Simulation summary

[r2SCAN meta-GGA] Heusler Pd2TiIn, neutral V_Ti, Ti-rich chemical potentials: unrelaxed defect formation energy = 1.88 eV, change in total magnetic moment = 0.0 Bohr magnetons
[r2SCAN meta-GGA] cubic TiTa3N4(211) surface (No. 221), top layer TiTaN2, then Ta2N2: E_vac − E_F = 4.2 eV
[r²SCAN with HSE06 band edges] scheelite-type calcium molybdate, Ca_Mo: no-phonon line energy for hole trapping by the defect in charge state -2 = 2.57 eV, reorganization energy for hole capture by the q = -2 defect = 1.08 eV, mean phonon energy ħω for hole capture at q = -2 = 33 meV, Huang–Rhys factor S (lower bound, hole capture, q = -2) = 33.0, classical energy barrier for hole capture by multiphonon emission at charge -2 = 0.52 eV, PL peak position for radiative hole capture by the -2 charge state = 1.49 eV
[HSE06 hybrid DFT] hexagonal HoHSe(11-22) surface (No. 187), top layer HoHSe, then HoHSe, from the bulk band edges (remark: 4f levels left out): electron affinity χ = 2.2 eV
[r²SCAN+U] rhombohedral MnGe(BO3)2(0001) surface (No. 148), top layer half a plane of Mn, then BO3: out-of-plane displacement of outer manganese atoms (positive away from the slab centre) = -0.59 Å
[r2SCAN meta-GGA] trigonal Sr2Ni3CuSi2(10-10) surface (No. 156), top layer SrNiCu, then 2 Si and, on the other side, top layer SrNi2, then 2 Si: surface energy γ̄ (mean of top and bottom surfaces) = 1.54 J m-2, average isotropic surface stress (positive = tensile) = 0.7 N/m
[HSE06 hybrid DFT] ceria (cerium(IV) oxide), V_O (remark: a lower state of v_O(0) may be missing; shallow levels aren't counted): lowest charge at which the defect is stable = 0 e
[r²SCAN+rVV10 with HSE06 band edges] tetragonal Cd2SnSiAs4 (No. 82), V_As: emission linewidth at room temperature for hole capture by the 0 charge state = 0.25 eV